DFT results

Formula & Symmetry & System & Functional & Remark & Result \\
\hline
CsRbO2Cl & Cm & (010) surface, 9.7 Å film & r²SCAN+D3(BJ) & - & density of electronic states g(E) within roughly 0.2 eV on either side of the Fermi level 1.335 states/eV per atom \\
AlIn$_2$Sr$_2$ & C2/m, monoclinic & (0 0 1) face, 10.5 Å thick & r2SCAN meta-GGA & - & density of electronic states g(E) within roughly 0.2 eV on either side of the Fermi level 0.497 states/eV per atom \\
Ti$_5$Si & R32, rhombohedral & (10$\bar{1}$0) face, 4.3 Å thick & r2SCAN meta-GGA & - & density of electronic states g(E) within roughly 0.2 eV on either side of the Fermi level 1.154 states/eV per atom \\
Mo$_3$V & Immm, orthorhombic & (0 1 0) face, 6.5 Å thick & DFT-LDA & doubtful & density of electronic states g(E) within roughly 0.2 eV on either side of the Fermi level 1.207 states/eV per atom \\
AlFe$_2$Cr & P4/mmm, tetragonal & - & r2SCAN meta-GGA & - & density of electronic states g(E) within roughly 0.2 eV on either side of the Fermi level 0.582 states/eV per atom; average electron speed at the Fermi level 2.348 10⁵ m/s; spin polarisation in the vicinity of the Fermi level 88.83 %; largest local spin magnetic moment μ$_{spin}$ 1.564 μ_B \\
Bi$_3$TiBa & P6$_3$/mmc, hexagonal & - & HSE06 hybrid DFT & - & density of electronic states g(E) within roughly 0.2 eV on either side of the Fermi level 0.425 states/eV per atom \\
AlIr$_4$ & - & (100)-oriented film, approximately 9 Å thick, {310} in cubic notation, with copper replacing the outermost iridium & vdW-DF & - & density of electronic states g(E) within roughly 0.2 eV on either side of the Fermi level 0.833 states/eV per atom \\
ZnRhSr & - & (100)-oriented film, thickness: approx. 9 Å, indexing: ordered cell & rMS-RPBEl & doubtful & density of electronic states g(E) within roughly 0.2 eV on either side of the Fermi level 0.334 states/eV per atom \\
Rh$_2$Mg$_2$Sr & P4/mbm, tetragonal & - & HSE06 hybrid DFT & - & density of electronic states g(E) within roughly 0.2 eV on either side of the Fermi level 0.219 states/eV per atom \\
Zr$_2$ScN$_3$ & P$\bar{3}$m1, trigonal & - & optB86b-vdW & - & density of electronic states g(E) within roughly 0.2 eV on either side of the Fermi level 0.271 states/eV per atom \\
InPt$_4$ & I4/m, tetragonal & (1 0 0) face, 9.4 Å thick & r²SCAN+SOC & - & density of electronic states g(E) within roughly 0.2 eV on either side of the Fermi level 0.822 states/eV per atom \\
PdBaP & I4$_1$md, tetragonal & (1 0 0) face, 8.7 Å thick & TM & - & density of electronic states g(E) within roughly 0.2 eV on either side of the Fermi level 0.720 states/eV per atom \\
BaAg2Bi2 & P4/nmm & (100) surface, 7.4 Å film & DFT (PBEsol) & - & density of electronic states g(E) within roughly 0.2 eV on either side of the Fermi level 0.497 states/eV per atom \\
Al$_2$Ag$_2$Co & R3m, rhombohedral & (11$\bar{2}$0) face, 7.0 Å thick & HSE06 hybrid DFT & - & density of electronic states g(E) within roughly 0.2 eV on either side of the Fermi level 0.258 states/eV per atom; spin polarisation in the vicinity of the Fermi level -0.55 %; largest local spin magnetic moment μ$_{spin}$ 1.994 μ_B \\
Sn$_2$CuAu & R$\bar{3}$, rhombohedral & (11$\bar{2}$0) face, 3.7 Å thick & r²SCAN+SOC & - & density of electronic states g(E) within roughly 0.2 eV on either side of the Fermi level 0.573 states/eV per atom \\
Ni$_2$Ca$_2$Ge & - & (100)-oriented film, film thickness ~9 Å, plane indexed on the ordered lattice, Sr replacing the outermost Ca atoms & vdW-DF-cx & doubtful & density of electronic states g(E) within roughly 0.2 eV on either side of the Fermi level 0.610 states/eV per atom \\
IrTiSc & P$\bar{6}$2m, hexagonal & (10$\bar{1}$0) face, 9.4 Å thick & r²SCAN+SOC & - & density of electronic states g(E) within roughly 0.2 eV on either side of the Fermi level 1.076 states/eV per atom \\
GaNi$_2$Hf & Fm$\bar{3}$m, cubic & - & rMGGAC & - & density of electronic states g(E) within roughly 0.2 eV on either side of the Fermi level 0.660 states/eV per atom; average electron speed at the Fermi level 3.517 10⁵ m/s \\
NiFe$_4$Mn & Amm2, orthorhombic & (0 1 0) face, 4.2 Å thick & HSE06 hybrid DFT & - & density of electronic states g(E) within roughly 0.2 eV on either side of the Fermi level 0.215 states/eV per atom; spin polarisation in the vicinity of the Fermi level 35.51 %; largest local spin magnetic moment μ$_{spin}$ 4.149 μ_B \\
Mo$_5$V$_4$ & I4/mmm, tetragonal & (1 1 0) face, 6.5 Å thick & r2SCAN meta-GGA & - & density of electronic states g(E) within roughly 0.2 eV on either side of the Fermi level 1.096 states/eV per atom \\
Ir$_2$NbTiY & I$\bar{4}$m2, tetragonal & (1 0 0) face, 6.5 Å thick & DFT (PBEsol) & - & density of electronic states g(E) within roughly 0.2 eV on either side of the Fermi level 1.089 states/eV per atom \\
fluorite-type PtSn2 & Fm-3m & (311) surface, 9.7 Å film & r²SCAN+rVV10 & - & density of electronic states g(E) within roughly 0.2 eV on either side of the Fermi level 0.394 states/eV per atom \\
Pd$_2$Cr$_3$ & I4/mmm, tetragonal & - & DFT-LDA & - & density of electronic states g(E) within roughly 0.2 eV on either side of the Fermi level 0.991 states/eV per atom \\
NiIrCr & P2$_1$/m, monoclinic & (0 1 0) face, 8.3 Å thick & TM & - & density of electronic states g(E) within roughly 0.2 eV on either side of the Fermi level 1.021 states/eV per atom \\
Ta3Pt4 & I4/mmm & (110) surface, 7.1 Å film & r²SCAN+SOC & - & density of electronic states g(E) within roughly 0.2 eV on either side of the Fermi level 0.591 states/eV per atom \\
CuAgBaSb$_2$ & - & (100)-oriented film, thickness: approx. 7 Å, indexing: ordered cell & HISS & - & density of electronic states g(E) within roughly 0.2 eV on either side of the Fermi level 0.335 states/eV per atom \\
Sn$_4$Pt$_2$Mn & R$\bar{3}$m, rhombohedral & - & DFT (PBEsol) & - & density of electronic states g(E) within roughly 0.2 eV on either side of the Fermi level 0.384 states/eV per atom; spin polarisation in the vicinity of the Fermi level -15.60 %; arithmetic mean of the Voigt and Reuss shear moduli 40.01 GPa; E$_{VRH}$ 106.1 GPa; C11 143.2 GPa; C12 79.23 GPa \\
IrY$_2$Si$_2$ & - & (100)-oriented film, film thickness ~13 Å, plane indexed on the ordered lattice, Sc replacing the outermost Y atoms & DFT (PBEsol) & - & density of electronic states g(E) within roughly 0.2 eV on either side of the Fermi level 0.651 states/eV per atom \\
CrTi$_2$Zr$_2$N$_5$ & I4/mmm, tetragonal & (1 1 0) face, 4.4 Å thick & r²SCAN+rVV10 & doubtful & density of electronic states g(E) within roughly 0.2 eV on either side of the Fermi level 0.409 states/eV per atom \\
YbHgSn & P63mc & (11-20) surface, 7.2 Å film & r2SCAN meta-GGA & - & density of electronic states g(E) within roughly 0.2 eV on either side of the Fermi level 0.297 states/eV per atom \\
Sn$_2$Rh$_4$YCa & P$\bar{6}$m2, hexagonal & (11$\bar{2}$0) face, 4.4 Å thick & DFT (PBEsol) & - & density of electronic states g(E) within roughly 0.2 eV on either side of the Fermi level 0.957 states/eV per atom \\
RhSn2 & I4/mcm & (101) surface, 8.5 Å film & BEEF-vdW & doubtful & density of electronic states g(E) within roughly 0.2 eV on either side of the Fermi level 0.565 states/eV per atom \\